Calculated properties

Formula  Space group  Case  Method  Remark  Result
the aqueous cleavage of the Si-C bond of SiF3-CH2NH2 (a cluster model of a low-k film, as made or after a plasma) by HF2⁻  -  3 further explicit waters, etchant at 1 mol/L, associative path  r²SCAN-D4/SMD//B3LYP-D4  this method missed its lab check; the change with temperature is unreliable  log10 of the Eyring rate per bond in s⁻¹ (80 °C, 1 mol/L of etchant) -3.2
CH<sub>3</sub>OH* dissociating to CH<sub>3</sub>* + OH* on Mo(321) carrying 1.2 preadsorbed ethylbenzene per square nanometre  -  1.67 nm² cell, PhEt: ethylbenzene  RPBE//rev-vdW-DF2  not checked against measurements  reaction energy (each species adsorbed separately) -2.45 eV
alpha-quartz SiO<sub>2</sub>  -  complex formed by an aluminum-for-silicon substitution and a tin-for-silicon substitution, net magnetization 1 μB (q = 0), 0 μB (q = -1)  DD-r²SCAN  the pair isn't bound at some charges; such values missed their lab check  emission width at 0 K (electron capture at charge 0) 0.68 eV; emission width at 0 K (hole capture at charge -1) 0.63 eV
fluorinated α-Al2O3(0001), with 15.3 F per nm²  -  reaction Al(NH2)2* + F* + NH3(g) → Al(NH2)3* + HF(g) at a top Al atom (originally bonded to 3 O and 3 F), 1.37 nm² cell  RPBE//r²SCAN+rVV10  not checked against measurements; a state may be metastable  reaction energy of the ligand's uptake 1.19 eV
ordered Ga<sub>0.25</sub>Al<sub>0.75</sub>P  P-43m  platinum interstitial, ordered alloy  G₀W₀@r²SCAN + r²SCAN relaxation energies  a lower state may be missing; spin-orbit coupling matters here, and is left out; less sure for a partly filled d or f shell; not converged with the cell's size; not checked against measurements  transition level above valence band (+1/0) 0.57 eV
cyclo[C(CH<sub>2</sub>CH<sub>3</sub>)(SiCl<sub>2</sub>)CHCHCHCH] adsorbate on Ni/Si-terminated NiSi(010), Miller indices for b < a < c  -  -  rev-vdW-DF2  -  shortest bond from adsorbate Si to surface Ni 2.23 Å; shortest bond from adsorbate Cl to surface Ni 2.52 Å; shortest bond from adsorbate C to surface Si 1.94 Å; shortest bond from adsorbate C to surface Ni 2.17 Å; longest C-C bond length within the adsorbate 1.56 Å; C-Si bond length within the adsorbate 1.91 Å
a-In–Ga–Zn–O with cation ratio In:Ga:Zn = 5:1:6  -  O atom (bonded to 1 In, 1 Ga and 2 Zn; 2.85 Å from the defect) at interstitial H (charge +1; as a hydroxyl; nearest metals Zn at 2.4 Å, Zn at 2.4 Å, In at 2.6 Å, Ga at 2.7 Å and In at 2.9 Å)  LAK on r²SCAN geometries  such values missed their lab check; a learned potential made the glass  quadrupole coupling C_Q of ¹⁷O 1.88 MHz
the reactant complex of the gas-phase abstraction Ru(MeCp)2 + Cl → Ru(cyclo[C(CH2)CHCHCHCH])(MeCp) + HCl  -  doublet  PW6B95-D3(BJ)//ωB97X-D3(BJ)  not checked against measurements  enthalpy at 298 K relative to the separated reactants -113.1 kJ/mol
Mn_Ir substitutional defect at the coincidence-site interface of IrAl(110) and Ta-terminated WC-structured TaN(0001)  -  on the highest-compression Ir site, 1 solute per 1.14 nm², 9:16 surface-cell ratio, 5.9° in-plane rotation, TaN under -0.4% and -4.2% strain  r2SCAN meta-GGA  not checked against measurements; an idealized interface, with no sites tried inside the TaN  segregation energy from a substitutional site in bulk IrAl (negative if bound) 0.74 eV
amorphous ternary oxide containing indium and gallium in a mole ratio of 1 to 2  -  O atom (bonded to 3 Ga; 2.19 Å from the defect) at an O vacancy (charge +2; the missing O was bonded to 3 Ga; nearest metals Ga at 1.9 Å, Ga at 2.1 Å, Ga at 2.4 Å, Ga at 3.1 Å and In at 3.3 Å)  LAK on r²SCAN geometries  such values missed their lab check; a learned potential made the glass  quadrupole coupling C_Q of ¹⁷O 5.68 MHz
AlIr  Pm-3m  bismuth diffusion via vacancies, substitutional on the Ir site, paired with V_Ir  optB86b-vdW on r²SCAN geometries  the same calculation in r2SCAN missed its lab check; may not be converged with the cell's size; an upper bound  activation energy of diffusion at a fixed vacancy concentration 3.38 eV
CaF<sub>2</sub> bulk phase  Fm-3m  etch reaction CaF2(s) + 2 CO(g) → CaF2(CO)2(g)  RPBE//r²SCAN+rVV10  only r2SCAN+rVV10 has a lab check's verdict  overall reaction energy per atom removed 2.71 eV
amorphous In-Zn oxide (In:Zn = 1:5)  -  O atom (bonded to 4 Zn; 3.80 Å from the defect) at interstitial H (charge +1; as a hydroxyl; nearest metals Zn at 2.4 Å, Zn at 2.4 Å, Zn at 2.5 Å, In at 2.7 Å and Zn at 2.7 Å)  r2SCAN meta-GGA  such values missed their lab check; a learned potential made the glass; the sign means little, as η is near 1  quadrupole coupling C_Q of ¹⁷O -1.22 MHz; field-gradient asymmetry η 0.99
Rh(100) with an adlayer of Si atoms  -  supercell area of 1.16 nm²  rev-vdW-DF2  at best metastable in rev-vdW-DF2  work function (16.3 per nm²) 4.84 eV; mean Bader charge per adsorbate (16.3 per nm²) 0.42 e
bare CoSi<sub>2</sub>(111) slab whose topmost trilayer is Si–Co–Si  -  Cl atom (bonded to Si and Co of the surface) of reacted WOCl4 (split into Cl2OW (on Co and Si), Cl (on Si) and Cl (on Co and Si)), adsorbed at a surface density of 0.91 × 10¹⁴ per cm²  r²SCAN on r²SCAN+rVV10 geometries  other products may be lower  Bader charge of Cl (ground state) -0.64 e; Bader charge of Cl (with the core hole, counting its charge) -0.07 e; adsorbate's gain of Bader electrons with the core hole (which overstates the charge transfer) 0.49
Cl-passivated 2×1 Si(100) surface with each dimer atom capped by a single Cl  -  one impact of a neutral 50 eV Xe atom, incident along the surface normal, aim point 0.1 Å from the topmost Si, trajectory 0.75 Å from Cl (1.9 Å above the top) and 0.10 Å from a top Si, T = 0 K, at peak force on the projectile  RPBE on r²SCAN geometries  not checked against measurements; one trajectory, not a mean  potential energy (relative to the slab at rest and the projectile far away) 11.53 eV
wurtzite Al<sub>0.67</sub>Sc<sub>0.33</sub>N(0001) film sandwiched between two W(110) electrodes under short-circuit boundary conditions  -  8 cation planes thick, ordered alloy with zigzag chains of the rarer cation, bcc W strained to fit the film, abrupt single-domain model, with 1 N added for each outermost cation at its top interface, polarized toward the top interface, planes counted from the interface that the polarization points away from  r²SCAN+rVV10  not checked against measurements  density of states at the Fermi level in cation plane 7 0.0020 per eV per cation; density of states at the Fermi level in cation plane 8 0.016 per eV per cation
a single In adatom at an A step (with a square microfacet) of Al(111)  -  -  transition-state theory on RPBE with r²SCAN+rVV10's prefactor  the same calculation in r2SCAN+rVV10 missed its lab check on barriers; only a scale, as the barrier is under 3 kT  rate per path of hopping on the terrace (25 °C) 4.3e+11 s⁻¹; rate per path of hopping on the terrace (100 °C) 5e+11 s⁻¹; rate per path of hopping on the terrace (250 °C) 6.1e+11 s⁻¹; rate per path of hopping on the terrace (400 °C) 6.7e+11 s⁻¹
atomic Si adsorbed on Si-terminated C54-TiSi2(111) precovered with 8.8 Si per nm²  -  supercell area of 1.82 nm²  rev-vdW-DF2  the search may have missed a lower arrangement of the layer  net Bader charge on the adsorbate 0.02 e; work function change on adsorption -0.04 eV; highest harmonic wavenumber of the adsorbate 254 cm-1
gas-phase protolysis Rh(C2H4)2(acac) + HBr → Rh(C2H4)2Br + Hacac  -  Hacac: acetylacetone (enol), acac: acetylacetonate  ωB97X-D3(BJ)  -  activation entropy at 298 K and 1 bar (from separated reactants, singlet path) -139.8 J/(mol K); zero-point contribution to the activation enthalpy (from separated reactants, singlet path) -0.4 kJ/mol
NbB<sub>2</sub>  P6/mmm  aluminum diffusion via vacancies, substitutional on the Nb site, paired with V_Nb  r2SCAN meta-GGA  -  Bader charge of Al (in the lowest state) 2.43 e; magnetic moment of Al (in the lowest state) 0 μB; relaxation volume (in the lowest state) -6.9 Å³; shortest Al-B distance (in the lowest state) 2.41 Å; shortest Al-Nb distance (in the lowest state) 3.09 Å
Ir(111), with a quarter layer of O in fcc hollows (2×2)  -  O atom (bonded to N) of intact adsorbed Co(CO)3(NO), coverage 0.98 per nm²  RPBE ΔSCF on r²SCAN+rVV10 geometries  its lab check passed, but had no case like this; partly dissociated, with a bond stretched by over 18%; at best metastable, as a reacted form is lower  core-level O 1s binding energy (from the Fermi level, calibrated to one measured line) 531.11 eV
W<sub>2</sub>C  P-31m  migration of the manganese interstitial  PBEsol on r²SCAN geometries  not checked against measurements; a lower path may be missing  migration barrier (within the (001) plane) 1.04 eV; upper bound on the migration barrier (in all three dimensions) 1.19 eV; solution energy at the highest saddle (against bulk Mn) 4.85 eV
clean AlN(10-10) surface  -  ordered monolayer of C6H6O (R-OH → RO* + H*, R = phenyl, H* on a surface anion), surface density 4.32 molecules per nm², 2 in each cell  BEEF-vdW on rev-vdW-DF2 geometries  this kind of calculation missed its lab check; such changes were mostly too negative  change in work function on coating (the step in the vacuum level, with no band bending) -0.28 eV